DFT results

Crystal & System & Theory & Remark & Initial-state ΔBE(O 1s) vs. the O mean in the defect-free film [eV] & Initial-state O 1s core-level binding energy shift relative to the same atom in the defect-free structure [eV] \\
\hline
glassy InGaZnO$_{4}$ & O atom (bonded to 1 Ga and 2 Zn; 3.61 Å from the defect) at an O vacancy (charge +2; the missing O was bonded to 1 In, 1 Ga and 1 Zn; nearest metals Zn at 2.3 Å, In at 2.6 Å, Ga at 2.7 Å, Zn at 3.2 Å and In at 3.4 Å) & r2SCAN & not checked against measurements; a learned potential made the glass; without the cell's charged background, about 0.2 eV higher per unit of positive charge; with the core hole its sign may differ & -0.43 & -0.23 \\